Computed values

crystal & symmetry & system & functional & remark & result \\
\hline
bcc tungsten & - & iron on a lattice site (FeW) & DFT (PBEsol) & this method missed its lab check & hydrostatic strain-induced shift in formation energy at ΔV/V = -1.5% -113 meV; hydrostatic strain-induced shift in formation energy at ΔV/V = +1.5% 103 meV; formation energy relative to the unstrained crystal at -2% biaxial strain in the (110) plane -207 meV; formation energy relative to the unstrained crystal at +2% biaxial strain in the (110) plane 132 meV; change in defect formation energy at -1% strain under uniaxial stress along [100] -39 meV; change in defect formation energy at +1% strain under uniaxial stress along [100] 26 meV \\
gaseous Rh(thd)(CO)⁻ & - & doublet, anion of: carbonyl(2,2,6,6-tetramethyl-3,5-heptanedionato)rhodium & ωB97X-D3(BJ) & - & E$_{ZPE}$ 7.900 eV \\
uncovered (111) face of CoSi$_{2}$ with a terminal silicon–cobalt–silicon trilayer & - & Co atom (in C4CoO4; bonded to 4 C, and to Si of the surface; Co-C 1.76 to 1.83 Å, Co-surface Si 2.46 Å) of reacted Co2(CO)8 (split into 2 × C4CoO4 (on Co and Si)), adsorption density 0.91 nm⁻² & r²SCAN on r²SCAN+rVV10 geometries & other products may be lower & ground-state QTAIM charge of Co 0.46 e; Bader charge of Co with the core hole (hole charge included) 0.34 e; screening electrons gained by the adsorbate with the core hole (Bader count, which overstates charge transfer) 0.88 \\
the reaction CH3NCH2* → CH3NCH* + H* on Mo/N-terminated β-Mo2N(001) & - & - & harmonic transition-state theory on rev-vdW-DF2 & this method missed its lab check on barriers & log10 of the rate constant of the forward reaction in s⁻¹ at 200 °C 10.1; log10 of the rate constant of the forward reaction in s⁻¹ at 300 °C 10.6; log10 of the rate constant of the forward reaction in s⁻¹ at 400 °C 11.0; common logarithm of the rate constant of the back reaction in s⁻¹ per site, at 300 °C and unit coverages 8.5; log10 of the reaction probability per gas-surface collision at 300 °C 0.0 \\
orthorhombic Pca2_1 ZrO$_{2}$ with Al and Ge on 6.25% and 3.12% of the cation sites and compensating V_O on 1.56% of the O sites & - & cell and ions relaxed to zero stress, single Zr$_{29}$Al$_{2}$GeO$_{63}$ SQS cell, single-domain state, 1 along the long axis, 3 along P measured from the fluorite phase & r2SCAN meta-GGA & not checked against measurements; the polar phase is strongly distorted & stiffness coefficient C11 277 GPa; stiffness coefficient C22 382 GPa; stiffness coefficient C33 391 GPa; stiffness coefficient C23 136 GPa; stiffness coefficient C13 88 GPa; stiffness coefficient C12 116 GPa \\
NiCl(C$_{2}$H$_{4}$)⁺ + Cl + 2e⁻ channel in electron ionization of gaseous NiCl$_{2}$(C$_{2}$H$_{4}$) & - & - & r²SCAN-D4//ωB97X-D3(BJ) & not checked against measurements & reaction threshold energy from thermochemistry at 0 K 11.38 eV \\
wurtzite gallium nitride & P6$_{3}$mc & indium incorporated on the gallium sublattice complexed with a hydrogen interstitial ($\mathrm{In_{Ga}}$–$\mathrm{H_{i}}$), charge +1, Cs symmetry, local vibrational mode: the highest of 6, mainly a stretch of N-H & r2SCAN meta-GGA & - & v = 0 → 1 transition wavenumber in this mode's one-dimensional anharmonic potential 3094 1/cm; anharmonic first-overtone frequency 6005 1/cm; anharmonic fundamental wavenumber with deuterium substituted for hydrogen 2296 1/cm; ν(H)/ν(D) (anharmonic) 1.348; relative frequency shift due to anharmonicity Δν$_{anh}$/ν$_{harm}$ -5.4 % \\
SiH2Cl2 adsorbed on 4H-SiC(0001), with one H on each top Si atom & - & coverage 1.02 per nm², intact & r²SCAN+rVV10 & - & total Bader charge summed over the adsorbate atoms, net of nuclear charge -0.01 e; adsorbate-induced shift of the vacuum level -0.13 eV \\
the reaction SiH3F* → SiH2F* + H* on Ni/Si-terminated NiSi(111) & - & - & RPBE//rev-vdW-DF2 & no saddle was found on the path & highest energy on the proposed pathway, relative to the vapour-phase reactant 0.34 eV \\
tetragonal (P42/nmc) Hf0.5Zr0.5O2 with Si on 6.25% of the cation sites & - & clamped to the polar phase's (001) plane at -1% biaxial strain, in its own lowest orientation, one quasi-random Hf15Zr15Si2O64 cell & r2SCAN meta-GGA & the same calculation in r2SCAN+rVV10 missed its lab check; the monoclinic phase is strongly distorted; the tetragonal cell is distorted, and is tetragonal only on average & energy with respect to the monoclinic-phase film 1.0 meV per formula unit \\
rutile TiO2 with 1 Y for Ti and 1 Ta for Ti in 8 formula units & - & lowest arrangement found, stress-free, space group Cm, the ideal rutile cell's axes a ≤ b & DFT-LDA & the same calculation in r2SCAN+rVV10 missed its lab check; the cell is polar, so this may be a frozen ferroelectric's response; undoped rutile TiO2 comes out much too soft & soft TO mode frequency for E ∥ a 48 1/cm; soft-mode frequency ω$_{s}$ in the b direction 48 1/cm; soft-mode frequency along the c axis 95 1/cm; fraction of the a-axis ionic permittivity due to the soft mode 0.18; Δε$_{soft}$/ε$_{ion}$ along b 0.18; proportion of the ionic dielectric response along c arising from the soft phonon 0.43 \\
monoclinic (P21/c) ZrO2 with S on 6.25% of the anion sites & - & stress-free, Zr32O60S4 cell & DFT (PBEsol) & not checked against measurements & average high-frequency dielectric constant ε$_{∞}$ 5.91 \\
amorphous Y2Si2O7 & - & - & r²SCAN+rVV10 & a learned potential made the glass & calculated E$_{g}$ (tail states included) 4.79 eV \\
(101) surface of α-cristobalite SiO$_{2}$ with a single-silanol density of 4.9 nm⁻² & - & N atom (in NH2; bonded to 2 H, and to O of the surface; accepting an H bond from O, donating an H bond to O) of reacted NH (turned into NH2 (with H from the slab, on O)), adsorption density 0.61 nm⁻² & r²SCAN on r²SCAN+rVV10 geometries & other products may be lower & ground-state QTAIM charge of N -0.65 e; Bader charge of N with the core hole (hole charge included) -0.78 e; screening electrons gained by the adsorbate with the core hole (Bader count, which overstates charge transfer) 0.58 \\
gas-phase reaction Al(CH3CH(CH3)O)(CH3)2 + Si(NH2)4 → Al(NHSi(NH2)3)(CH3CH(CH3)O)(CH3) + CH4 & - & second reactant: a molecular model of an amino group; surface modeled: silicon nitride & ωB97M-V//ωB97X-D3(BJ) & not checked against measurements & activation enthalpy ΔH‡ at 298 K for the singlet pathway from isolated reactants 11.6 kJ mol⁻¹ \\
amorphous Ga2O3 & - & Ga atom (bonded to 4 O; to 5 O without the defect; 2.30 Å from the defect) at an O vacancy (charge +2; the missing O was bonded to 3 Ga; nearest metals Ga at 2.1 Å, Ga at 2.1 Å, Ga at 2.3 Å, Ga at 2.7 Å and Ga at 3.1 Å) & r2SCAN meta-GGA & such values missed their lab check; a learned potential made the glass & ⁷¹Ga NMR quadrupolar coupling parameter C_Q 15.7 MHz; η (EFG) 0.48 \\